Simulation summary

r2SCAN+rVV10 predicts that P-3m1 TiSe2(0001) on P4/nmm ZrSiS(001) has a work of separation of 0.32 J/m², a shortest distance across of 3.42 Å and a contact potential of 0.61 eV.